ZnCd2Mg3S6 in #115; DFT-r2SCAN; volume: 23 Å³ per atom
Cs6OSe2 in #164, at 0.5 GPa; WC; volume: 35 Å³ per atom
HfPd3Si4 in Pm; DFT-PBEsol; volume: 16 Å³ per atom
L12 InNi3; rVV10; volume: 13 Å³ per atom